{"formula": "Hf₂N (010) surface", "sg": "Pnnm", "case": "film thickness 8.2 Å", "xc": "HSE06", "calculated Eg [eV]": 0.00}
{"formula": "Zr₂Pd₃NiAl₂ (112̄0) surface", "sg": "P3m1", "case": "film thickness 6.3 Å", "xc": "PBEsol", "average DOS within approximately ±0.2 eV of the Fermi level [states/eV per atom]": 0.900}
{"formula": "Ni₈Zn₃Hg₃Ge₂", "sg": "Amm2", "xc": "r²SCAN", "remark": "doubtful: the cell and its end members may not have kept one structure", "mixing energy relative to Ni₄Zn₃Ge and Ni₄Hg₃Ge in the I4/mmm structure [meV/atom]": 62.55}
{"formula": "Sn₂Si₅", "sg": "P1", "case": "P at the Si position (P_{Si}) (site 7 of 10), substituted fraction x = 1/20", "xc": "r²SCAN", "ΔE_sub [eV]": 0.42}
{"formula": "MgZn5O6", "sg": "P-4m2", "case": "neutral H interstitial, 48-atom cell, from the pure elements", "xc": "PBEsol", "energy of formation [eV]": 1.03}
{"formula": "Ag₆Al₅", "sg": "Cm", "case": "Ge at the Al position (Ge_{Al}) (next to 4 Ag and 8 Al), substituted fraction x = 1/15", "xc": "PET-MAD-S 1.6 (machine-learned potential)", "ΔE_sub [eV]": 0.54}
{"formula": "Cs₂ThI₆", "sg": "P3̄m1", "xc": "PBEsol", "remark": "without LO-TO splitting", "maximum zone-center phonon frequency (no LO-TO splitting) [1/cm]": 150}
{"formula": "KHS", "sg": "Cmcm", "case": "Sb at the S position (Sb_{S}), substituted fraction x = 1/8", "xc": "BEEF-vdW", "ΔE_sub [eV]": 3.11}